Task: estimate the HSE result for AlMgSn₂Y (P3m1) (lattice parameters set to MgYAlGe₂ values).
Answer: wavenumber of the lowest-lying optical phonon at the Brillouin zone centre (negative if imaginary) 103.9 1/cm

Q: What does OFR2 give for PdS₂V (P-6m2)?
A: The formation energy is -0.8 eV/atom.

Q: What does PET-OMat-S (machine-learned potential) give for Al₂Fe₃Ga (P4/mmm) ((001)-plane biaxial strain: -1.2%)?
A: The volume per atom is 12 Å^3/atom.

Task: estimate the r²SCAN result for HgIn₂Se₂Te₂ (C2).
Answer: formation energy -0.5 eV/atom

Q: What does PET-MAD-S 1.6 (machine-learned potential) give for NbTa₂ (Fd-3m)?
A: The volume per atom is 19 Å^3/atom.

Task: estimate the r²SCAN result for CaHfO₆Sb₂ (R3) (remark: doubtful).
Answer: computed VBM–CBM gap 3.8 eV

Task: estimate the optB88-vdW result for BaGeInZn₂ (Imm2) (remark: doubtful: it includes the strain energy of another functional's geometry).
Answer: formation energy -0.4 eV/atom

Q: What does r2SCAN-L give for Au₂LaZn₂ (I4/mmm) (+0.5% strain applied along the [001] axis)?
A: The DOS near EF (about ±0.2 eV) is 0.589 states/eV per atom.